First-principles data

1. O vacancy with 2 Y substituting for 2 neighboring Hf near the a-HfO2/a-In2O3 interface, 0.0 Å from interface 1 on the amorphous HfO2 side: HISS (remark: one site in one model; a lower structure may be missing; a hybrid's energy for a metal is a doubtful reference; not checked against measurements) passivation reaction energy (negative if exothermic) exchanging atoms with hcp Y and hcp Hf (Fermi level at mid-gap of amorphous In2O3) 3.77 eV